Simulation summary

Task: estimate the r2SCAN result for Ti2Au2InGa3 [Fmmm].
Answer: average distance d_avg from Ga to the 12 nearest atoms 2.874 Å

Task: estimate the r2SCAN result for Ti2Au2In3Ga [No. 69].
Answer: average distance d_avg from Ga to the 12 nearest atoms 2.964 Å